O₃ on amorphous SiO₂ with 4.1 OH/nm², coverage 0.69 per nm², intact by HSE06-D3//r2SCAN+rVV10 (remark: the same calculation in r2SCAN+rVV10 missed its lab check; one small patch, and a learned potential made the glass; the surface is metastable, as it has a lower form) -> electronic adsorption energy ΔE_ads, exothermic negative -0.30 eV
clean TiN(100), reaction [C4H9S]* + Mo(cht)(CO)3 → [C4H9S]Mo(cht)(CO)2* + CO (Mo(cht)(CO)3 = tricarbonyl(cycloheptatriene)molybdenum) at a full inhibitor layer of butanethiol (bound by BuSH → C4H9S* + ½ H2; 5.6 per nm²), less one molecule per cell,, 1.78 nm² cell by rev-vdW-DF2//r2SCAN+rVV10 (remark: not checked against measurements; a higher saddle may lie on the way; from a constrained structure, not a true saddle; the reference layer relaxed to a lower form; the true top may be higher) -> transition-state energy relative to the separated reactants 2.75 eV, activation barrier from the adsorbed state 3.25 eV
amorphous In-Ga-O with In:Ga = 1:2, O atom (bonded to 2 In and 1 Ga; 2.41 Å from the defect) at interstitial H (charge -1; as a hydroxyl; nearest metals In at 2.4 Å, In at 2.7 Å, In at 2.7 Å, In at 2.8 Å and In at 3.0 Å) by LAK on r2SCAN geometries (remark: such values missed their lab check; a learned potential made the glass; it may ionize in a larger cell; metals trap two of the electrons, and in HSE06 such forms are almost never as stable as charge +1; includes a lasting rearrangement of the glass) -> ¹⁷O quadrupolar coupling constant C_Q 5.09 MHz
Ge dangling bond (backed by two Si and one Ge) with added H near the interface of SiO2 on relaxed Si0.75Ge0.25(001), 0.9 Å into the Si0.75Ge0.25 from interface 1 by HSE06 hybrid DFT (remark: one site in one model; a lower structure may be missing; this method missed its lab check) -> passivation reaction energy relative to H₂ molecules, with the Fermi level at Si₀.₇₅Ge₀.₂₅ midgap (negative if exothermic) -0.98 eV